Calculations on Mo2ReS6 (P3m1) with DFT (PBEsol) yield a density of states within about 0.2 eV of the Fermi level of 0.420 states/eV per atom, a spin polarisation near the Fermi level of 7.97 % and a largest spin moment on one atom of 0.178 μB.